Calculated properties

## HfTaGa (space group #46)
MACE-MPA-0 (machine-learned potential) results
remark: without LO-TO splitting
highest zone-center phonon frequency: 197 cm-1

## ZrPtSn (space group #216)
BEEF-vdW results
remark: without LO-TO splitting
highest zone-center phonon frequency: 180 cm-1

## Ti2WPt (space group Fm-3m)
PET-OMat-S (machine-learned potential) results
remark: without LO-TO splitting
highest zone-center phonon frequency: 265 cm-1

## Cu2PtAl3 (space group #65)
PBEsol results
remark: without LO-TO splitting
highest zone-center phonon frequency: 350 cm-1

## Cd2HgSTe2 (space group #156)
PET-OMat-S (machine-learned potential) results
remark: without LO-TO splitting
highest zone-center phonon frequency: 243 cm-1

## Mg2CdZnO4 (space group #8)
MACE-MPA-0+D3(BJ) (machine-learned potential) results
remark: without LO-TO splitting
highest zone-center phonon frequency: 546 cm-1

## Hf4CN3 (space group #65)
PBEsol results
remark: without LO-TO splitting
highest zone-center phonon frequency: 648 cm-1

## LuYO4 (space group #8)
r2SCAN results
remark: without LO-TO splitting
highest zone-center phonon frequency: 909 cm-1

## BaHBrCl (space group Pm), at 1 GPa
HISS+SOC results
remark: without LO-TO splitting
highest zone-center phonon frequency: 4466 cm-1

## ScInW2N6 (space group #6)
PBEsol results
remark: without LO-TO splitting
highest zone-center phonon frequency: 956 cm-1

## Al2Te5 (space group #36)
r²SCAN+D3(BJ) results
remark: without LO-TO splitting
highest zone-center phonon frequency: 387 cm-1

## MgBe2ZnSe4 (space group P-42m)
r2SCAN results
remark: without LO-TO splitting
highest zone-center phonon frequency: 508 cm-1

## AgCuSb (space group #216)
BEEF-vdW results
remark: without LO-TO splitting
highest zone-center phonon frequency: 162 cm-1

## AuGaS2 (space group #122)
optB88-vdW results
remark: without LO-TO splitting
highest zone-center phonon frequency: 346 cm-1

## MoNbCSn (space group P-3m1)
PBEsol results
remark: without LO-TO splitting
highest zone-center phonon frequency: 657 cm-1

## YPSe4 (space group #2), at 0.5 GPa
rVV10 results
remark: without LO-TO splitting
highest zone-center phonon frequency: 431 cm-1